DFT results

Task: estimate the MACE-MPA-0 (machine-learned potential) result for a neutral Se antisite on the Mo site (SeMo) in WMoSe₃Te (P3m1) (24-atom cell, from the pure elements) (remark: doubtful: it includes the strain energy of another functional's geometry).
Answer: formation energy 4.2 eV

Q: What does DFT-PBE give for a neutral Zn vacancy (site 3 of 5) in MgZn5O6 (P3m1) (36-atom cell, from the pure elements)?
A: The formation energy is 5.4 eV.

Q: What does MACE-MPA-0 (machine-learned potential) give for a neutral missing O atom (VO) (next to 1 Lu and 3 Y) in lanthanum yttrium lutetium oxide La₂Y₂Lu₂O₉ (P3m1) (45-atom cell, from the pure elements)?
A: The formation energy is 5.9 eV.

Task: estimate the RPBE result for a neutral missing O atom (VO) (site 2 of 4) in Hf₄SnGeSi₂O₁₆ (P4̄m2) (24-atom cell, from the pure elements) (remark: doubtful: it includes the strain energy of another functional's geometry).
Answer: formation energy 2.5 eV

Task: estimate the PET-OMat-S+D3(BJ) (machine-learned potential) result for a neutral missing In atom (VIn) in yttrium scandium indium nitride YScIn₂N₄ (Pmmm) (32-atom cell, from the pure elements).
Answer: formation energy 4.1 eV

Measurements on Ge (Fd-3m) find a vacancy formation energy of 2 eV (from quenched-in acceptor attributed to vacancy, quenching).
Q: What does DFT (LDA) give for a neutral vacancy (VGe) in diamond-cubic Ge (32-atom cell, from the pure elements) (remark: doubtful: it includes the strain energy of another functional's geometry)?
A: The formation energy is 3.3 eV.

Task: estimate the DFT-PBE result for a neutral missing Se atom (VSe) in ordered CdS₀.₇₅Se₀.₂₅ (Pmm2) (32-atom cell, from the pure elements).
Answer: formation energy 2.6 eV

Task: estimate the PET-MAD-S 1.6 (machine-learned potential) result for a neutral missing Sn atom (VSn) in ordered Sn₀.₅Ge₀.₅O (P4/nmm) (32-atom cell, from the pure elements) (remark: doubtful: it includes the strain energy of another functional's geometry).
Answer: formation energy 2.7 eV

Task: estimate the DFT-PBE result for a neutral La-on-Rh antisite in LaRh3B2 (P6/mmm) (36-atom cell, from the pure elements).
Answer: formation energy 3.3 eV

Task: estimate the DFT (r2SCAN) result for a neutral Al vacancy (site 6 of 6) in TaNb2MoAl12 (Pmmm) (32-atom cell, from the pure elements).
Answer: formation energy 2.3 eV

Task: estimate the DFT-PBEsol result for a neutral Ni antisite on the Al site (NiAl) (site 2 of 2) in intermetallic PtNiAl₂ (I4/mmm) (32-atom cell, from the pure elements).
Answer: formation energy 1.2 eV

Task: estimate the MACE-MPA-0+D3(BJ) (machine-learned potential) result for a neutral As antisite on the B site (AsB) (next to 6 B) in boron subarsenide (B₆As) (56-atom cell, As-rich).
Answer: formation energy 1.9 eV

Task: estimate the DFT-PBEsol result for a neutral missing W atom (VW) in tungsten molybdenum silicide WMo₂Si₆ (C222) (36-atom cell, from the pure elements).
Answer: formation energy 2.7 eV

Task: estimate the PET-OMat-S (machine-learned potential) result for a neutral Si vacancy (next to 2 Ge, 3 Mo, 3 Si and 2 W) in W2MoGe2Si4 (Fmm2) (27-atom cell, from the pure elements).
Answer: formation energy 2.0 eV

Task: estimate the MACE-MPA-0 (machine-learned potential) result for a neutral missing C atom (VC) (next to 3 Ta and 3 Zr) in zirconium tantalum carbide ZrTa₃C₄ (P2₁/m) (32-atom cell, from the pure elements).
Answer: formation energy 0.9 eV

Q: What does DFT-PBEsol give for a neutral Al vacancy (site 5 of 6) in InAl3N4 (P3m1) (48-atom cell, from the pure elements)?
A: The formation energy is 9.1 eV.